ordered Mg$_{0.5}$Zn$_{0.5}$O (Cm, No. 8), -2.4% uniaxial strain along [010]
functional: r²SCAN
remark: doubtful
direction-averaged hole mass m$_{h}$ (harmonic mean): 1.003 mₑ

ZrSiC2 (P63mc)
functional: GGA-PBEsol
direction-averaged hole mass m$_{h}$ (harmonic mean): 0.708 mₑ

InSc$_{3}$O$_{6}$ (Pm, No. 6), at 8 GPa
functional: GLLB-SC
remark: doubtful
direction-averaged hole mass m$_{h}$ (harmonic mean): 1.705 mₑ

Ge2Y2O5 (P-3m1)
functional: DFT-LDA
direction-averaged hole mass m$_{h}$ (harmonic mean): 1.420 mₑ

ordered Hf$_{0.5}$Zr$_{0.5}$O$_{2}$ (P$\bar{4}$m2, No. 115), +3% uniaxial strain along [001], other dimensions held
functional: r²SCAN
direction-averaged hole mass m$_{h}$ (harmonic mean): 1.361 mₑ

GaS (R-3m)
functional: PBE+D3(BJ)
direction-averaged hole mass m$_{h}$ (harmonic mean): 0.375 mₑ

NaBiTe2 (P3m1)
functional: PW91
direction-averaged hole mass m$_{h}$ (harmonic mean): 0.354 mₑ

fluorite cadmium fluoride, at 8 GPa
functional: r²SCAN
direction-averaged hole mass m$_{h}$ (harmonic mean): 2.778 mₑ

Zn$_{3}$SeTe$_{2}$ (Imm2, No. 44)
functional: DFT-LDA
direction-averaged hole mass m$_{h}$ (harmonic mean): 0.149 mₑ
G$_{VRH}$: 27.79 GPa
polycrystalline Young's modulus (Hill): 72.19 GPa
ν$_{H}$: 0.299
longitudinal sound velocity v$_{l}$ (polycrystalline): 4.095 km s⁻¹

SrAl2ZrO6 (P4/mmm)
functional: SCAN
direction-averaged hole mass m$_{h}$ (harmonic mean): 0.810 mₑ

Ba$_{4}$Y$_{2}$ScInSe$_{10}$ (Cm, No. 8)
functional: GGA-PBEsol
direction-averaged hole mass m$_{h}$ (harmonic mean): 0.459 mₑ

ordered Cd$_{0.75}$Zn$_{0.25}$Te (P3m1, No. 156)
functional: GGA-PBE
direction-averaged hole mass m$_{h}$ (harmonic mean): 0.163 mₑ
G$_{VRH}$: 14.40 GPa
polycrystalline Young's modulus (Hill): 38.19 GPa
C11: 55.53 GPa
C12: 28.65 GPa